Formula; Space group; System; Functional; Remark; Result
B1 N1 Nb2; Cmcm; -; r²SCAN, for the best-conducting or the mean polarisation; above a zero of ε1 at 2.03 eV that is too damped to count; energy of the lowest plasmon for the best-conducting or the mean polarisation 23.61 eV
KPt2Al2; I4/mmm; -; r²SCAN+rVV10, for the best-conducting or the mean polarisation; -; energy of the lowest plasmon for the best-conducting or the mean polarisation 7.13 eV
C1 Cd1 Th3; Pm-3m; -; r²SCAN, for the best-conducting or the mean polarisation; -; energy of the lowest plasmon for the best-conducting or the mean polarisation 9.12 eV
As1 Ba2 F2 Ge3; P4mm; wavelength: 633, thickness: 10; PBEsol, for the best-conducting or the mean polarisation; -; energy of the lowest plasmon for the best-conducting or the mean polarisation 8.91 eV
Mg1 Ni2 Y2; P4/mbm; -; r²SCAN, for the best-conducting or the mean polarisation; -; energy of the lowest plasmon for the best-conducting or the mean polarisation 12.54 eV
B1 C1 Ca1; P-6m2; wavelength: 633, thickness: 10; PBEsol, for the best-conducting or the mean polarisation; -; "energy of the lowest plasmon for the best-conducting or the mean polarisation 17.50 eV; photon energy at which transitions between bands give an ε2 of 1 for the best-conducting or the mean polarisation 1.31 eV"
Au3 Rh1 Sn4; P-3m1; -; r²SCAN+rVV10, for the best-conducting or the mean polarisation; -; energy of the lowest plasmon for the best-conducting or the mean polarisation 12.92 eV
LiPd2Al4; R-3m; -; r²SCAN, for the best-conducting or the mean polarisation; -; energy of the lowest plasmon for the best-conducting or the mean polarisation 2.39 eV
Bi3 Ca4 Sb1; Pm-3m; -; r²SCAN, for the best-conducting or the mean polarisation; -; energy of the lowest plasmon for the best-conducting or the mean polarisation 2.14 eV
Cd1 Hg2; I4/mmm; wavelength: 633, thickness: 10; r²SCAN, for the best-conducting or the mean polarisation; -; energy of the lowest plasmon for the best-conducting or the mean polarisation 6.74 eV
Ba1 Na2 Pt1; Cmcm; -; r²SCAN, for the best-conducting or the mean polarisation; -; energy of the lowest plasmon for the best-conducting or the mean polarisation 6.45 eV
ThBi4Te; P4/nmm; -; r²SCAN, for the best-conducting or the mean polarisation; -; energy of the lowest plasmon for the best-conducting or the mean polarisation 15.37 eV
Na3Cu4S4; P2/m; -; r²SCAN+rVV10, for the best-conducting or the mean polarisation; -; energy of the lowest plasmon for the best-conducting or the mean polarisation 1.64 eV
B1 C2 Zr2; I4/mmm; -; r²SCAN, for the best-conducting or the mean polarisation; -; energy of the lowest plasmon for the best-conducting or the mean polarisation 16.12 eV
C2 Hf3 Sn2 Zr1; P3m1; -; r²SCAN, for the best-conducting or the mean polarisation; -; energy of the lowest plasmon for the best-conducting or the mean polarisation 17.99 eV
Re3 V1 Zr2; R-3m; wavelength: 633, thickness: 10; r²SCAN, for the best-conducting or the mean polarisation; -; energy of the lowest plasmon for the best-conducting or the mean polarisation 10.42 eV
Ga1 Hg1 Mg2; Fm-3m; -; r²SCAN, for the best-conducting or the mean polarisation; -; energy of the lowest plasmon for the best-conducting or the mean polarisation 11.36 eV
ScPdGa; Pnma; -; r²SCAN, for the best-conducting or the mean polarisation; above a zero of ε1 at 7.02 eV that is too damped to count; energy of the lowest plasmon for the best-conducting or the mean polarisation 13.26 eV
Cu1 Si1 Y1; P63/mmc; wavelength: 633, thickness: 10; PBEsol, for the best-conducting or the mean polarisation; above a zero of ε1 at 0.55 eV that is too damped to count; energy of the lowest plasmon for the best-conducting or the mean polarisation 14.59 eV
B22 Cu14 O33 Zn1; Cm; wavelength: 633, thickness: 10; r²SCAN, for the best-conducting or the mean polarisation; -; energy of the lowest plasmon for the best-conducting or the mean polarisation 2.43 eV
K1 N2 Ni2 Sr1; Pmmm; wavelength: 633, thickness: 10; r²SCAN+rVV10, for the best-conducting or the mean polarisation; -; "energy of the lowest plasmon for the best-conducting or the mean polarisation 3.75 eV; photon energy at which transitions between bands give an ε2 of 1 for the best-conducting or the mean polarisation 1.85 eV"
CaLuC4; C2/m; -; r²SCAN, for the best-conducting or the mean polarisation; -; energy of the lowest plasmon for the best-conducting or the mean polarisation 2.41 eV
Li5 Sn1; P6/mmm; -; r²SCAN, for the best-conducting or the mean polarisation; above a zero of ε1 at 1.81 eV that is too damped to count; energy of the lowest plasmon for the best-conducting or the mean polarisation 10.92 eV
ScNiGa5; P4/mmm; -; r²SCAN, for the best-conducting or the mean polarisation; -; energy of the lowest plasmon for the best-conducting or the mean polarisation 14.91 eV
Ge1 Na1 Te1; P4/nmm; -; r²SCAN, for the best-conducting or the mean polarisation; -; energy of the lowest plasmon for the best-conducting or the mean polarisation 15.02 eV
B2 C6 Ca1; P6/mmm; -; r²SCAN, for the best-conducting or the mean polarisation; -; energy of the lowest plasmon for the best-conducting or the mean polarisation 3.45 eV
Ni1 P3; Im-3; wavelength: 633, thickness: 10; r²SCAN, for the best-conducting or the mean polarisation; above a zero of ε1 at 1.03 eV that is too damped to count; energy of the lowest plasmon for the best-conducting or the mean polarisation 21.97 eV
H4 Li4 Rh1; I4/m; wavelength: 633, thickness: 10; PBEsol, for the best-conducting or the mean polarisation; -; energy of the lowest plasmon for the best-conducting or the mean polarisation 2.60 eV
Ca2 Tl1; P63/mmc; wavelength: 300, thickness: 10; r²SCAN, for the best-conducting or the mean polarisation; above a zero of ε1 at 0.74 eV that is too damped to count; energy of the lowest plasmon for the best-conducting or the mean polarisation 10.07 eV
Sb5 Sn4 Te3; P-3m1; -; r²SCAN+rVV10, for the best-conducting or the mean polarisation; above a zero of ε1 at 0.46 eV that is too damped to count; energy of the lowest plasmon for the best-conducting or the mean polarisation 15.54 eV
Mo2 O6 Pb1; Fm-3m; wavelength: 633, thickness: 10; PBEsol, for the best-conducting or the mean polarisation; -; energy of the lowest plasmon for the best-conducting or the mean polarisation 1.89 eV
NiSbS; P213; -; r²SCAN, for the best-conducting or the mean polarisation; -; energy of the lowest plasmon for the best-conducting or the mean polarisation 6.21 eV